DFT results

1. Cu3NbS4(100) (P-43m)/BaTiO3(100) (P4mm): r2SCAN+rVV10 with HSE06 band edges barrier height for holes going from Cu3NbS4 to BaTiO3 1.08 eV, barrier height for electrons going from BaTiO3 to Cu3NbS4 0.373 eV
2. HfO2(001) (P42/nmc)/Ca3Ti2O7(100) (Cmc21): r2SCAN+rVV10 with HSE06 band edges barrier height for holes going from HfO2 to Ca3Ti2O7 -0.752 eV, barrier height for electrons going from Ca3Ti2O7 to HfO2 1.52 eV